DFT results

rhombohedral FeCo6 (space group R-3); r2SCAN; mean Bader basin volume V_Bader of Fe: 10.7 Å3; mean Bader basin volume V_Bader of Co: 11.2 Å3